First-principles data

Y$_{2}$Au$_{6}$Si$_{3}$ (space group P$\bar{6}$2m, #189) by r²SCAN -> reflectance at a wavelength of 450 nm 38 %, reflectance at a wavelength of 550 nm 45 %, reflectance at a wavelength of 633 nm 60 %, reflectance at a wavelength of 650 nm 63 %
Ba2(CO3)F2 (space group Pbcn) by r²SCAN -> average Bader volume per Ba atom 23.8 Å^3, average Bader volume per C atom 3.3 Å^3, average Bader volume per O atom 15.5 Å^3, average Bader volume per F atom 15.4 Å^3